Crystal, System, Theory, Remark, Closest bonding distance of adsorbate S to surface Si [Å], Largest Δd(S-H) on adsorption [Å], Largest Δd(C-H) on adsorption [Å], Largest Δd(S-C) on adsorption [Å]
"MeSH adsorbed on bare Si(100), with buckled dimers (p(2×2))", "adsorbed without dissociation, 0.85/nm²", r²SCAN+rVV10, "at best metastable, as a reacted form is lower in r2SCAN+rVV10", 2.31, 0.029, 0.002, -0.001